ordered WS0.25Te1.75 (space group P1, triclinic), Mo atom occupying a W lattice site (site 1 of 4), 1 in 8
functional: rVV10
remark: doubtful: it relaxed to a cell whose proportions differ from the given one's by over 8%
ΔE_sub: -0.56 eV

HgCd7S6Te2 (space group P3m1, trigonal), As atom occupying a S lattice site (site 1 of 6), 1 in 18
functional: HSE06
remark: doubtful: it includes the strain energy of another functional's geometry
ΔE_sub: 2.40 eV

MoLa2O6 (space group I4_1/acd, tetragonal), vanadium atom occupying a Mo lattice site, 1 in 4
functional: r2SCANh
calculated highest occupied to lowest unoccupied eigenvalue gap: 0.000 eV
net spin magnetisation per cell: 1 μ_B
maximum local spin moment: 0.091 μ_B

InCu4Ag (space group F-43m, cubic), neutral Cu vacancy, 24-atom cell
functional: r2SCAN
N(E) within ~0.4 eV of E_F: 0.327 states/eV per atom

Cd7ZnSe5Te3 (space group P3m1), Br substituting for Se (site 3 of 5), 1 in 15
functional: r2SCAN
ΔE_sub: 0.72 eV

Mg4Ta3TiN8 (space group R-3m), neutral Ta vacancy, 32-atom cell
functional: PBEsol
N(E) within ~0.4 eV of E_F: 0.208 states/eV per atom

AuCo8(001) surface (space group I4/mmm, tetragonal), 5.3 Å film
functional: r2SCAN
net spin moment: 1.72 μB per atom

ScSeS (space group P21), (100) surface, 7.4 Å film
functional: WC
remark: doubtful: the cells may differ in a second way, such as a distortion that only some of them made, so their differences needn't come from the stated change
valence band maximum below the vacuum level: 4.82 eV

hexagonal Y2O3 (space group P-3m1, trigonal), Na atom occupying an Y lattice site, 1 in 18
functional: PBEsol
calculated largest spacing between adjacent energy levels near the Fermi level: 4.256 eV
calculated highest occupied to lowest unoccupied eigenvalue gap: 0.000 eV
measured: undoped Y2O3 (Ia-3): band gap = 5.6 eV (approximate)

BiInAu(11-20) surface (space group P3m1, trigonal), 7.0 Å film
functional: PBEsol
WF: 4.27 eV

Mo4Sc3(100) surface (space group I4/mmm, tetragonal), 4.8 Å film
functional: MACE-MPA-0 (machine-learned potential)
surface energy: 1.99 J/m^2

HgAgSI (space group Pmma, orthorhombic)
functional: r2SCAN
calculated largest spacing between adjacent energy levels near the Fermi level: 1.584 eV
calculated highest occupied to lowest unoccupied eigenvalue gap: 1.584 eV

AgPt2Te3 (space group P-3m1, trigonal)
functional: MACE-MPA-0 (machine-learned potential)
formation energy: -0.32 eV per atom

HfNb5Mn4Ru2 (space group I4mm), far pair
functional: PET-OMat-S (machine-learned potential)
defect–defect interaction energy (negative if attractive): -0.236 eV

NbVO4 (space group I-4m2, tetragonal), N atom occupying an O lattice site (next to 1 Nb and 2 V), 1 in 20
functional: HSE06
net spin magnetisation per cell: 7 μ_B
maximum local spin moment: 1.653 μ_B

Hf2CrB6 (space group P6/mmm), (10-10) surface, 4.6 Å film
functional: r2SCAN
N(E) within ~0.2 eV of E_F: 0.399 states/eV per atom
spin polarisation in the vicinity of the Fermi level: 12.33 %
maximum local spin moment: 1.990 μ_B